Simulation summary

Crystal  Space group  System  Theory  Result
ZrSi2-type hafnium digermanide  -  ε_biax = -1.5% in the (010) plane  vdW-DF3-opt1  density of states within about 0.2 eV of the Fermi level 0.267 states/eV per atom; energy relative to the unstrained cell 6.525 meV/atom; mean in-plane stress, positive in tension -3.854 GPa
SrCa3Pb2Sn2O12  P1  -  HSE06  calculated band gap 2.70 eV